First-principles data

Compound, Space group, System, Functional, Remark, Result
neutral Ni atom interacting with a neutral Tl atom in vacuum, -, "lowest state found, referenced to the free atoms", scalar-relativistic ωB97M-V, "not checked against measurements; lacks spin-orbit coupling, which matters here", V(r = 1 Å) 186.5 eV; V(r = 1.1 Å) 119.7 eV; V(r = 1.2 Å) 77.02 eV; V(r = 1.3 Å) 49.29 eV; V(r = 1.4 Å) 31.52 eV; V(r = 1.5 Å) 19.89 eV
gas-phase ion-pair formation e⁻ + SeCl(OiPr) → Se(OiPr)⁺ + Cl⁻ + e⁻, -, -, r2SCAN-D4//ωB97X-D3(BJ), not checked against measurements, 0 K thermochemical limit for the reaction 7.37 eV
gaseous Ge(NMe2), -, name: (dimethylamido)germanium, binary-encounter-Bethe (BEB) theory on Hartree-Fock orbitals with an ωB97M-V threshold, not checked against measurements, Maxwellian electron-impact ionization rate coefficient at Te = 2 eV 1.3e-15 m³/s; Maxwellian electron-impact ionization rate coefficient at Te = 3 eV 6.1e-15 m³/s; Maxwellian electron-impact ionization rate coefficient at Te = 5 eV 2.6e-14 m³/s; Maxwellian electron-impact ionization rate coefficient at Te = 10 eV 1e-13 m³/s
unpassivated Cu2O(111) surface, -, "ligand transfer O* + NbF5 → O-NbF4* + F*, which hands F to a top Cu atom (originally bonded to 1 O), cell area 1.24 nm²", RPBE//r2SCAN+rVV10, not checked against measurements; a ligand has nearly transferred in the adsorbed state; a surface atom is also pulled from its site; an electron probably moves on adsorption; its electronic state is in doubt; other bonds change too; the surface has already gained unpaired spins, "adsorption energy E_ads prior to reaction, with negative values for exothermic adsorption -0.60 eV"
gas-phase bond cleavage of CH2=CHCN giving CH2CCN + H, -, parent molecule: acrylonitrile, CCSD(T)//ωB97X-D3(BJ), not checked against measurements, 0 K bond dissociation energy 4.53 eV
interstitial O near the interface of amorphous Al2O3 on amorphous InGaZn4O7, -, "2.5 Å into the amorphous InGaZn4O7 from interface 2, bonded to 3 In at charge 0, bonded to 3 In at charge -2", TASK, one site in one model; includes a wider rearrangement of the stack; the defect moves or rebonds away from this site; not converged with the cell's size; the same calculation in HSE06 missed its lab check, "Hubbard U of the defect level, U_eff, with q = -1 as the middle charge state -0.62 eV"
HfZrO4, Cmmm, "S_O, 4j position with 2 Hf + 1 Zr coordination, d_mean = 2.10 Å", r2SCAN with HSE06 band edges, the host's gap may be too narrow, (+4/0) defect level above the top of the valence band 1.87 eV; (+4/0) defect level below the bottom of the conduction band 3.43 eV
fcc La, -, r2SCAN-optimized geometry, r2SCAN with spin–orbit coupling + Boltzmann transport with a constant relaxation time, the same calculation in r2SCAN missed its lab check on Hall coefficients for a constant mean free path; the structure isn't fully relaxed; the lattice has imaginary phonons at 295 K in one or more functionals, ordinary low-field Hall coefficient RH at 295 K (negative for electrons) -0.305 ×10⁻¹⁰ m³/C